formula, case, method, remark, IR intensity per cell with the field normal to the surface [km/mol]
a-SiO2 terminated by OH at an areal density of 4.1 nm⁻², "band of the symmetric Si-C stretch of CH3 bonded to Si (one mode per cell) at the reacting site before the step O-H* + O-SiMe2(NMe2)* → (O)2SiMe2* + HNMe2 (earlier: SiMe2(NMe2)2 binds at O-H and loses NMe2 as HNMe2), 1.5 nm² cell", rev-vdW-DF2, "not checked against measurements; one small patch, and a learned potential made the glass; less sure, as it couples to atoms that were held", 5.2
otherwise H-passivated Si(001)-(2×1) surface, "band of the Ge-H stretch of GeH2 bonded to two Si (the lower in wavenumber of 2 such; one mode per cell) at the reacting site before the step Cl* + H* → HCl(g) (with one atom from each of two neighbouring top atoms that aren't dimerised (SiH-Cl and GeH-H); each site atom also has an outer H), 2.4 nm² cell", PBEsol, not checked against measurements, 4.5
bare molybdenum (110) substrate, "band of the symmetric C-H stretch of CH3 bonded to three Mo (one mode per cell) at the reacting site after the step AlMe3 → AlMe2* + Me*, 1.1 nm² cell", rev-vdW-DF2, not checked against measurements; the product may have lower forms, 0.4
(0001) surface of β-Si3N4 bearing 6.0 NH2 and 6.0 NH per square nanometer, "band of the Si-N stretch of NH bonded to Mo and Si (mixed with the Si-N stretch of NH2 bonded to Si; Mo-N stretch of NH bonded to Mo and Si; one mode per cell) at the reacting site after the step N-H* + Mo(NtBu)2(NMe2)2 → N-Mo(NtBu)2(NMe2)* + HNMe2, 1.5 nm² cell", r2SCAN+rVV10, not checked against measurements; the product may have lower forms, 220